DFT results

Be2CN4Si [I212121, no. 24] by PET-MAD-S 1.6 (machine-learned potential) => formation energy -0.80 eV per atom
GeNi2SiTi2 [P4mm, no. 99] by r2SCAN+rVV10 => formation energy -0.74 eV per atom
GaNiV [I4mm, no. 107] by MACE-MPA-0 (machine-learned potential) => formation energy -0.26 eV per atom
HgLi2S3SeSi [Cm, no. 8] by WC => formation energy -0.84 eV per atom
Al7Pd5 [I4mm, no. 107] by SevenNet-l3i5 (machine-learned potential) => formation energy -0.67 eV per atom
GeSc2Se4 [R-3m, no. 166] by rVV10 => formation energy -0.60 eV per atom
Nb7Pt [I4/mmm, no. 139] by r2SCAN+SOC => formation energy -0.22 eV per atom
Cu4Ge2Zr3 [P-62m, no. 189] by PET-MAD-S 1.6 (machine-learned potential) => formation energy -0.54 eV per atom
Al4InSb5 [Cm, no. 8] by r2SCAN => formation energy -0.26 eV per atom
Al3B2InP6 [P3m1, no. 156] by N12 => formation energy -0.15 eV per atom
Ge2SSe3 [C2/m, no. 12] by r2SCAN (remark: doubtful: it includes the strain energy of another functional's geometry) => formation energy -0.18 eV per atom
Al6TaV [P4/mmm, no. 123] by MS2 (remark: doubtful: it includes the strain energy of another functional's geometry) => formation energy -0.31 eV per atom
Al4As3BP2 [R3m, no. 160] by r2SCAN => formation energy -0.45 eV per atom
AuMgZnZr [F-43m, no. 216] by LDA => formation energy -0.46 eV per atom
CaPb2S3SrTe [Pm, no. 6] by rev-vdW-DF2 => formation energy -1.33 eV per atom
Br4Cu2KLi [I222, no. 23] by LDA (remark: doubtful: it includes the strain energy of another functional's geometry) => formation energy -1.12 eV per atom
AuNi2Pt3 [P4/mmm, no. 123] by SevenNet-0 (machine-learned potential) => formation energy -0.03 eV per atom
Cr3Co6In2Ga [Immm] by r2SCAN => formation energy 0.13 eV per atom
InSb2Te [P-1, no. 2] by HSE06 (remark: doubtful: it includes the strain energy of another functional's geometry) => formation energy -0.12 eV per atom
AsCaClMg [R-3m, no. 166] by rVV10 => formation energy -1.57 eV per atom
BrCd2Cl5Cs2 [Cm, no. 8] by r2SCAN => formation energy -1.73 eV per atom
H6NaOsY [F-43m, no. 216] by RPA@r2SCAN => formation energy -0.51 eV per atom
CoMn3 [P63/mmc, no. 194] by SevenNet-0 (machine-learned potential) => formation energy -0.06 eV per atom
Hf2Mn3TiV6 [Immm, no. 71] by AM05 (remark: doubtful: it includes the strain energy of another functional's geometry) => formation energy -0.08 eV per atom